First-principles data

An O atom (bonded to 1 In and 2 Ga; 3.84 Å from the defect) at an O vacancy holding two H (charge +2; as one H on metal and a hydroxyl; the missing O was bonded to 1 In, 1 Ga and 1 Zn; nearest metals In at 2.0 Å, Ga at 2.0 Å, Zn at 2.5 Å, Zn at 2.9 Å and Ga at 2.9 Å) in a-InGaZnO4 (cooling rate 3 K/ps) was studied in r²SCAN (remark: not checked against measurements; a learned potential made the glass; without the cell's charged background, about 0.2 eV higher per unit of positive charge; with the core hole its sign may differ), where its ΔE_B(O 1s, initial state) with respect to the pristine-film O average equals 0.39 eV and its initial-state O 1s core-level shift (CLS) from the same atom's binding energy in the pristine structure equals 0.13 eV.